{"formula": "Zn5Cu4Rh (110)", "sg": "P4/mmm", "case": "4.2 Å thick film", "xc": "r2SCAN+SOC", "theoretical band gap [eV]": 0.00}
{"formula": "RhLaAsO (100)", "sg": "P4/nmm", "case": "8.2 Å thick film", "xc": "DFT (PBEsol)", "specific surface energy [J m-2]": 1.08}
{"formula": "Ga4NP2As (010)", "sg": "Cm", "case": "3.7 Å thick film", "xc": "DFT (PBEsol)", "E_vac − E_CBM [eV]": 3.49}
{"formula": "CrTa2 (001)", "sg": "I4/mmm", "case": "4.8 Å thick film", "xc": "DFT (PBEsol)", "work function φ [eV]": 3.87}
{"formula": "Y5PdCu4", "sg": "P4/mmm", "case": "neutral Pd vacancy, 40-atom cell, from the pure elements", "xc": "DFT (PBEsol)", "E_f [eV]": 2.17}
{"formula": "silver metavanadate", "sg": "Im-3", "xc": "PBEsol+DMFT", "largest local d moment surviving at long times in the paramagnet [μ_B]": 0.112, "highest instantaneous on-site magnetic moment of the d electrons [μ_B]": 1.505, "mass enhancement m*/m": 1.125}
{"formula": "CoNi2Ga3", "sg": "P4/mmm", "case": "Fe substituting for Co, 1 in 4", "xc": "r2SCAN meta-GGA", "density of states N(E) averaged over approximately E_F ± 0.4 eV [states/eV per atom]": 0.467}
{"formula": "PdPt6Ca3B2", "sg": "C2/m", "case": "V_Pt^× (12-fold site), 36-atom supercell", "xc": "r2SCAN meta-GGA", "density of states N(E) averaged over approximately E_F ± 0.4 eV [states/eV per atom]": 0.257}